First-principles data

HSE06-D3(BJ)//r2SCAN+rVV10 gives the reaction O-H* + MoF6 → O-MoF5* + HF at a full inhibitor layer of butylphosphonic acid (bound by BuPO3H2 + OH* → PC4H10O3* + H2O; 3.4 per nm²), less one molecule per cell, on amorphous SiO2 with 4.1 OH per nm² (1.45 nm² cell) (remark: not checked against measurements; an unconfirmed saddle; one patch of a glass that a learned potential made; the slab has a lower form) a TS energy relative to separated reactants of 0.55 eV and an activation barrier from the adsorbed state of 1.52 eV.